compound & system & method & remark & result \\
\hline
a-InGaZnO (In:Ga:Zn = 5:1:3) & O atom (of those within 4 Å) whose 1s level changes most at an O vacancy (charge 0) & r²SCAN with half a core hole & such values missed their lab check; a learned potential made the glass; some sites may ionize in a larger cell; some sites aren't minima in HSE06 & normalized first moment of the O K-edge XAS over 528–548 eV (1 eV broadening, energy axis aligned to the experimental ZnO peak, highest of 15 sites) 539.18 eV; site-to-site variation (1σ) in the O K-edge XAS centroid energy across 15 sites 0.34 eV; avg. O K-edge XAS ΔE$_{onset}$ (15 sites, ref. same atom without defect) -0.43 eV; lowest value over 15 sites of the oxygen K-edge X-ray absorption onset shift, referenced to the same atom without the defect -1.55 eV; shift of the O K-edge absorption threshold with respect to the same atom in the absence of the defect, maximum across 15 sites 0.23 eV; O K-edge NEXAFS onset shift scatter (1σ, N = 15 sites) 0.42 eV \\
fluorinated rutile SnO$_{2}$(110) (9.3 F/nm²) & reaction Sn* + F* + Hhfac(g) → Sn(hfac)* + HF(g) at a top Sn atom (originally bonded to 5 O and 1 F), A = 1.29 nm² per surface cell & rev-vdW-DF2//r²SCAN+rVV10 & not checked against measurements; sensitive to the slab's thickness & ΔE$_{rxn}$ for the ligand-uptake step 0.42 eV \\
O vacancy in a stack of monoclinic HfO$_{2}$(010) sandwiched between TiN(001) electrodes & interface 1, m-HfO$_{2}$ side, 9.9 Å from the electrode's surface plane, site bonded to 3 Hf, 9.4×10¹³ /cm² & DFT (r2SCAN) & one site in one model & charge state q(E$_{F}$ = E$_{F}$,electrode) 0.00 e; electrons donated by the defect to the electrode (Bader) 0.00; shortest distance between Hf atoms across the vacancy 3.29 Å \\
a-HfO$_{2}$ (6.7 OH/nm²) & reaction [C4H4N]* + Hf(NMe2)4 → NMe2* + [C4H4N]Hf(NMe2)3 (Hf(NMe2)4 = tetrakis(dimethylamido)hafnium) at a full inhibitor layer of pyrrole (bound by pyrrole + OH* → C4H4N* + H2O; 3.3 per nm²), 1.19 nm² surface unit cell, gas-phase pressure of 10 Pa & transition-state theory on rev-vdW-DF2//r²SCAN+rVV10 & not checked against measurements; from a constrained structure, not a true saddle; in the adsorbed product the ligand only bridges to the surface; one patch of a glass that a learned potential made; other bonds change too; the constraint may raise the top; with estimated vibrations & log10 of the net rate per site in s⁻¹ at 150 °C, ignoring competing reactions -17.4; log10 of the net rate per site in s⁻¹ at 250 °C, ignoring competing reactions -15.5; log10 of the net rate per site in s⁻¹ at 350 °C, ignoring competing reactions -14.2 \\
SiCl2 adsorbed on Si-terminated Mo5Si3(110) & - & optB88-vdW//rev-vdW-DF2 & the same calculation in rev-vdW-DF2 missed its lab check & E$_{ad}$ (negative = bound) -2.55 eV; E$_{f}$ [HCl(g)/SiH$_{4}$(g)/H$_{2}$(g) reference] -2.81 eV \\
cyclo-CH$_{2}$CH$_{2}$CH$_{2}$CH$_{2}$CHCH adsorbed on Ru(10$\bar{1}$5) & - & RPBE//rev-vdW-DF2 & the same calculation in rev-vdW-DF2 missed its lab check on binding energies & Gibbs free energy change on adsorption (harmonic) at 200 °C and 10 Pa 0.62 eV; Gibbs free energy change on adsorption (harmonic) at 300 °C and 10 Pa 0.88 eV; Gibbs free energy change on adsorption (harmonic) at 400 °C and 10 Pa 1.14 eV \\
gas-phase dissociative ionization e⁻ + CaMe → Ca⁺ + CH3 + 2 e⁻ & - & CCSD(T)//ωB97X-D3(BJ) & not checked against measurements & thermodynamic energy threshold E$_{thr}$ at 0 K 7.51 eV \\
CH$_{3}$ on α-cristobalite SiO$_{2}$(101) with 2.4 trimethylsiloxy and 2.4 OH groups per nm² & coverage 0.61 per nm², reacted: CH4 (with H from the surface, unbound) & HSE06-D3//r²SCAN+rVV10 & not checked against measurements; one of several forms of this termination; other products may be lower & energy change on reactive adsorption of the gas-phase molecule (negative if exothermic) -0.41 eV \\
alpha-alumina & point defect Fe$_{\mathrm{Al}}$, spin magnetic moments of 2 and 3 μB in charge states +1 and 0, respectively, metastable in charge state 0 & HISS & a lower electronic state was found & ΔQ (+1/0) 1.39 amu^½ Å; ΔR$_{max}$ between charge states +1 and 0 0.18 Å \\
reaction of the adsorbed tetramethylethylenediamine complex Co(tmeda)Cl$_{2}$ with adsorbed AlI$_{3}$ to yield the adsorbates Co(tmeda)Cl and AlClI$_{3}$ on CoAl(110) terminated by aluminum and cobalt & tmeda: tetramethylethylenediamine & optB88-vdW//rev-vdW-DF2 & this method puts whole depositions too far uphill; an adsorbate has partly split & reaction energy with each species adsorbed separately -0.02 eV \\
gas-phase reaction Mn(dmamp)2 → Mn(dmamp) + dmamp & dmamp: 1-dimethylamino-2-methyl-2-propoxo & a collision-limit estimate on ωB97M(2)//PBE0-D3(BJ) & not checked against measurements; the functionals disagree widely & log10 of an upper bound on the high-pressure rate constant in s⁻¹ at 200 °C -26.0; log10 of an upper bound on the high-pressure rate constant in s⁻¹ at 300 °C -17.7; log10 of an upper bound on the high-pressure rate constant in s⁻¹ at 400 °C -11.8 \\
the reaction CH3F* → CH3* + F* on N/Ti-terminated TiN(100) & - & harmonic transition-state theory on rev-vdW-DF2 & this method missed its lab check on barriers & log10(k$_{1}$/s⁻¹), forward step, T = 200 °C 6.9; log10(k$_{1}$/s⁻¹), forward step, T = 300 °C 8.0; log10(k$_{1}$/s⁻¹), forward step, T = 400 °C 8.8; 300 °C reverse rate constant per site at unit coverages, log10(k/s⁻¹) -7.8; log10 γ at 300 °C, γ = reaction probability per gas-surface collision -4.0 \\